tetragonal Ti2V2In (I4/mmm, tetragonal) by r2SCAN with spin–orbit coupling => magnetic anisotropy constant -0.11 MJ/m³, magnetic anisotropy energy -0.029 meV per magnetic atom